Neutral rhodium on the tin site in LaRhNiSnSb in P4/nmm (30-site supercell) was studied in HSE06, where its density of states within about 0.4 eV of the Fermi level equals 0.531 states/eV per atom.
Hf3ZrTaS10 in P3m1 was studied in PBEsol, where its density of states within about 0.4 eV of the Fermi level equals 0.228 states/eV per atom.
Within HSE06, Au$_4$Ag$_2$Li$_2$Cd in C2/m is found to have a density of states within about 0.4 eV of the Fermi level of 0.232 states/eV per atom and an energy of mixing from Au4Ag2Li3 and Au4Ag2Cd3 in the C2/m structure of -10.52 meV/atom.
An aluminum substitutional on cobalt in ScFeCo$_2$C in P4/mmm (site fraction 1/12) was studied in PBEsol, where its density of states within about 0.4 eV of the Fermi level equals 0.725 states/eV per atom, its spin polarisation near the Fermi level equals -10.11 %, its net spin moment of the cell equals 2.143 μB and its largest spin moment on one atom equals 0.264 μB.
Within LDA, HfPtSe3Te in C2/m is found to have a density of states within about 0.4 eV of the Fermi level of 0.264 states/eV per atom.
A neutral vacancy on the calcium sublattice in CaC$_6$ in P6$_3$/mmc (42-site supercell) was studied in r2SCAN, where its density of states within about 0.4 eV of the Fermi level equals 0.197 states/eV per atom.
Within r2SCAN, Si substituting for Zn (12-fold site) in Zr3Zn3N in Fd-3m (1 in 12) is found to have a density of states within about 0.4 eV of the Fermi level of 0.581 states/eV per atom.
Nb3WSi2C6 in P3m1 was studied in optB88-vdW, where its density of states within about 0.4 eV of the Fermi level equals 0.457 states/eV per atom.